crystal	symmetry	functional	remark	result	observed
FeAs2	Pnnm	GW (G0W0@PBE)	-	calculated direct band gap 0.666 eV	-
theta-TaN	P-6m2	DFT (PBEsol)	-	second-order elastic constant C$_{33}$ 858.6 GPa; second-order elastic constant C$_{44}$ 255.2 GPa; isotropic Poisson ratio (VRH) 0.215; polycrystalline P-wave velocity 6.817 km/s; transverse acoustic velocity v$_T$ in polycrystalline form 4.105 km/s; Debye temperature from elastic constants 614.3 K	-
zinc-blende tin carbide	-	PET-OMAD-S (machine-learned potential)	without LO-TO splitting	highest phonon wavenumber at q = 0 (without LO–TO splitting) 554 cm^-1	-
β-quartz germanium dioxide	-	DFT (PBEsol)	-	calculated VBM–CBM gap 3.2 eV	GeO2 (rutile, P42/mnm): band gap = 4.68 eV